First-principles data

Calculations on Mn6CaP4 [P-6m2, #187] with r2SCAN yield a reflectance (450 nm) of 42 %, a reflectance (550 nm) of 46 %, a reflectance (633 nm) of 47 % and a reflectance (650 nm) of 47 %.
With r2SCAN, we obtain for Zr3LaN4 [P6_3/mmc, #194] a reflectance (450 nm) of 10 %, a reflectance (550 nm) of 67 %, a reflectance (633 nm) of 82 % and a reflectance (650 nm) of 83 %.
With r2SCAN, we obtain for InZr4C3 [P6_3/mmc, #194] a reflectance (450 nm) of 43 %, a reflectance (550 nm) of 48 %, a reflectance (633 nm) of 50 % and a reflectance (650 nm) of 50 %.
Calculations on Sn2Co [I4/mcm, #140] with r2SCAN yield a reflectance (450 nm) of 51 %, a reflectance (550 nm) of 50 %, a reflectance (633 nm) of 53 % and a reflectance (650 nm) of 54 %.
With r2SCAN, we obtain for ZnPt5 [Cmmm, #65] a reflectance (450 nm) of 67 %, a reflectance (550 nm) of 71 %, a reflectance (633 nm) of 72 % and a reflectance (650 nm) of 73 %.
Calculations on Ba2Pd6InSn [C2/m] with r2SCAN yield a reflectance (450 nm) of 56 %, a reflectance (550 nm) of 54 %, a reflectance (633 nm) of 50 % and a reflectance (650 nm) of 50 %.
With r2SCAN+rVV10, we obtain for BiBaSb [Cmcm, #63] a reflectance (450 nm) of 39 %, a reflectance (550 nm) of 39 %, a reflectance (633 nm) of 49 % and a reflectance (650 nm) of 50 %.
With r2SCAN, we obtain for Ga3Zn4PdCa2 [P-4m2, #115] a reflectance (450 nm) of 56 %, a reflectance (550 nm) of 65 %, a reflectance (633 nm) of 62 % and a reflectance (650 nm) of 64 %.
Calculations on Ni2Sc2Y [P4/mbm, #127] with r2SCAN yield a reflectance (450 nm) of 56 %, a reflectance (550 nm) of 54 %, a reflectance (633 nm) of 59 % and a reflectance (650 nm) of 59 %.
Calculations on Pd3Pt2Au [P4/mmm] with r2SCAN yield a reflectance (450 nm) of 66 %, a reflectance (550 nm) of 70 %, a reflectance (633 nm) of 74 % and a reflectance (650 nm) of 74 %.
With r2SCAN, we obtain for Ir4TaSr2Ge3 [P-4m2, #115] a reflectance (450 nm) of 46 %, a reflectance (550 nm) of 40 %, a reflectance (633 nm) of 50 % and a reflectance (650 nm) of 51 %.
Calculations on Ta6CrPt [I4/mmm] with r2SCAN yield a reflectance (450 nm) of 53 %, a reflectance (550 nm) of 58 %, a reflectance (633 nm) of 63 % and a reflectance (650 nm) of 64 %.
Calculations on TaRuBe [P-62m] with r2SCAN yield a reflectance (450 nm) of 54 %, a reflectance (550 nm) of 58 %, a reflectance (633 nm) of 56 % and a reflectance (650 nm) of 56 %.
With r2SCAN, we obtain for Ir6NiW5 [Immm, #71] a reflectance (450 nm) of 60 %, a reflectance (550 nm) of 62 %, a reflectance (633 nm) of 63 % and a reflectance (650 nm) of 64 %.
Calculations on ordered Sc3GeTe1.5Se0.5 [C2/m, #12] with r2SCAN yield a reflectance (450 nm) of 36 %, a reflectance (550 nm) of 37 %, a reflectance (633 nm) of 41 % and a reflectance (650 nm) of 42 %.
With r2SCAN, we obtain for Ag2RhY3 [Cmmm, #65] a reflectance (450 nm) of 37 %, a reflectance (550 nm) of 39 %, a reflectance (633 nm) of 52 % and a reflectance (650 nm) of 54 %.
Calculations on Zn2CaSi2 [I4/mmm, #139] with r2SCAN yield a reflectance (450 nm) of 52 %, a reflectance (550 nm) of 51 %, a reflectance (633 nm) of 51 % and a reflectance (650 nm) of 50 %.
With r2SCAN, we obtain for Pt2La2Ge [Immm, #71] a reflectance (450 nm) of 46 %, a reflectance (550 nm) of 52 %, a reflectance (633 nm) of 52 % and a reflectance (650 nm) of 52 %.
Calculations on Al2MnAsO8 [Cmmm, #65] with r2SCAN+U yield a reflectance (450 nm) of 19 %, a reflectance (550 nm) of 15 %, a reflectance (633 nm) of 12 % and a reflectance (650 nm) of 12 %.
With r2SCAN, we obtain for Pt2RuSc3 [P4/mmm, #123] a reflectance (450 nm) of 39 %, a reflectance (550 nm) of 43 %, a reflectance (633 nm) of 61 % and a reflectance (650 nm) of 63 %.
With r2SCAN, we obtain for Zr6MgN [P-1, #2] a reflectance (450 nm) of 52 %, a reflectance (550 nm) of 54 %, a reflectance (633 nm) of 56 % and a reflectance (650 nm) of 57 %.
Calculations on Ag2NdSi2 [I4/mmm, #139] with r2SCAN yield a reflectance (450 nm) of 46 %, a reflectance (550 nm) of 45 %, a reflectance (633 nm) of 47 % and a reflectance (650 nm) of 48 %.
With r2SCAN, we obtain for PdNb3 [Cmmm, #65] a reflectance (450 nm) of 57 %, a reflectance (550 nm) of 64 %, a reflectance (633 nm) of 69 % and a reflectance (650 nm) of 68 %.
Calculations on SnY2Sb [Cmcm, #63] with r2SCAN+rVV10 yield a reflectance (450 nm) of 43 %, a reflectance (550 nm) of 41 %, a reflectance (633 nm) of 42 % and a reflectance (650 nm) of 41 %.